Within LDA, Mg1 O8 Ti4 in No. 166 (+1.5% biaxial strain in the (0001) plane, other dimensions held) is found to have an electronic density of states near the Fermi level (within about 0.4 eV) of 0.339 states/eV per atom, an energy difference ΔE with respect to the unstrained lattice of 5.933 meV atom⁻¹ and a half-trace of the in-plane stress tensor (compression negative) of 5.731 GPa.
Mo1 N7 Ti4 V2 in No. 160 (on the lattice of ZrTi4V2N7) was studied in rVV10, where its electronic density of states near the Fermi level (within about 0.4 eV) equals 0.584 states/eV per atom.
Within GFN1-xTB (tight binding), Ca1 O4 Ti2 in No. 63 (+1.6% uniaxial strain along [010], other dimensions held) is found to have an electronic density of states near the Fermi level (within about 0.4 eV) of 0.745 states/eV per atom, an energy difference ΔE with respect to the unstrained lattice of 2.282 meV atom⁻¹ and a uniaxial normal stress (compression negative) of 5.296 GPa.
Within r2SCAN, Pb3 S2 Se4 Zn3 in No. 99 (remark: doubtful) is found to have an electronic density of states near the Fermi level (within about 0.4 eV) of 0.096 states/eV per atom.
Ni1 Pd4 Pt3 Si8 in No. 6 (-3% uniaxial strain along [100]) was studied in LDA, where its electronic density of states near the Fermi level (within about 0.4 eV) equals 0.267 states/eV per atom, its energy difference ΔE with respect to the unstrained lattice equals 7.916 meV atom⁻¹ and its uniaxial normal stress (compression negative) equals -5.753 GPa.
Within PBE, O5 P1 W1 in No. 62 (+0.5% biaxial strain in the (001) plane) (remark: doubtful) is found to have an electronic density of states near the Fermi level (within about 0.4 eV) of 0.363 states/eV per atom.
CoNi7Ge4Si4 in Pm (+2% biaxial strain in the (010) plane, other dimensions held) was studied in LDA, where its electronic density of states near the Fermi level (within about 0.4 eV) equals 0.336 states/eV per atom.
C5 Ge4 Si5 in No. 8 (-2.4% uniaxial strain along [100]) was studied in r2SCAN, where its electronic density of states near the Fermi level (within about 0.4 eV) equals 0.091 states/eV per atom, its energy difference ΔE with respect to the unstrained lattice equals 5.731 meV atom⁻¹ and its uniaxial normal stress (compression negative) equals -5.614 GPa.
TaW3Si8 in C2/m (+3% uniaxial strain along [100]) was studied in PBE, where its electronic density of states near the Fermi level (within about 0.4 eV) equals 0.229 states/eV per atom, its energy difference ΔE with respect to the unstrained lattice equals 16.25 meV atom⁻¹ and its uniaxial normal stress (compression negative) equals 12.19 GPa.
Within rev-vdW-DF2, Mo2 Se1 Te7 W2 in No. 6 is found to have an electronic density of states near the Fermi level (within about 0.4 eV) of 0.306 states/eV per atom.
Ge1 Pt8 Si3 in No. 10 (+0.5% biaxial strain in the (001) plane) was studied in PBEsol, where its electronic density of states near the Fermi level (within about 0.4 eV) equals 0.266 states/eV per atom, its energy difference ΔE with respect to the unstrained lattice equals 0.865 meV atom⁻¹ and its half-trace of the in-plane stress tensor (compression negative) equals 1.730 GPa.
Within r²SCAN+rVV10, Ag3 Ba2 La1 O6 in No. 123 (remark: doubtful) is found to have an electronic density of states near the Fermi level (within about 0.4 eV) of 0.110 states/eV per atom.
Ni4SeTe3 in P-3m1 (P-3m1 order with 50% unlike pairs) was studied in AM05 (remark: doubtful: the average over energy may be far from the value at the Fermi level itself, and can even change the other way), where its electronic density of states near the Fermi level (within about 0.4 eV) equals 0.674 states/eV per atom.
Ge2 Ni3 Pt5 Si6 in No. 6 was studied in AM05, where its electronic density of states near the Fermi level (within about 0.4 eV) equals 0.303 states/eV per atom.
Within LDA, Sn4Ge3Si5 in Cm (+2% biaxial strain in the (010) plane, other dimensions held) is found to have an electronic density of states near the Fermi level (within about 0.4 eV) of 0.071 states/eV per atom, an energy difference ΔE with respect to the unstrained lattice of 9.034 meV atom⁻¹ and a half-trace of the in-plane stress tensor (compression negative) of 2.688 GPa.
Li9 Si4 in No. 194 (on the lattice of Li9Ge4) was studied in RPBE, where its electronic density of states near the Fermi level (within about 0.4 eV) equals 0.216 states/eV per atom.
Within WC, Pt3 Se8 Ta1 in No. 10 (+1.2% biaxial strain in the (100) plane) (remark: doubtful: the average over energy may be far from the value at the Fermi level itself, and can even change the other way) is found to have an electronic density of states near the Fermi level (within about 0.4 eV) of 0.376 states/eV per atom.
Li2 Pt5 Zn5 in No. 35 (-0.5% biaxial strain in the (001) plane) was studied in PBE, where its electronic density of states near the Fermi level (within about 0.4 eV) equals 0.342 states/eV per atom.
C5 Ge3 Hf4 Pb4 in No. 156 was studied in vdW-DF-C09, where its electronic density of states near the Fermi level (within about 0.4 eV) equals 0.421 states/eV per atom.
Within r2SCAN, B4 Mn1 Ta1 in No. 186 (spins ferromagnetic) is found to have an electronic density of states near the Fermi level (within about 0.4 eV) of 0.269 states/eV per atom, a spin polarization near the Fermi level of 38.43 % and a maximum local spin moment of 2.340 μ_B.
RbOs2O6 beta-pyrochlore (-2.25% biaxial strain in the (001) plane, other dimensions held) was studied in PBEsol, where its electronic density of states near the Fermi level (within about 0.4 eV) equals 0.589 states/eV per atom, its energy difference ΔE with respect to the unstrained lattice equals 16.19 meV atom⁻¹ and its half-trace of the in-plane stress tensor (compression negative) equals -7.820 GPa.
Within PBE, Ti4Co7Ge6 in Im-3m is found to have an electronic density of states near the Fermi level (within about 0.4 eV) of 0.626 states/eV per atom.
Hf1 Nb1 S8 Ta1 Zr1 in No. 10 was studied in LDA (remark: doubtful), where its electronic density of states near the Fermi level (within about 0.4 eV) equals 0.372 states/eV per atom.
Cr1 Fe1 Ga2 in No. 123 was studied in WC, where its electronic density of states near the Fermi level (within about 0.4 eV) equals 0.756 states/eV per atom and its maximum local spin moment equals 2.970 μ_B.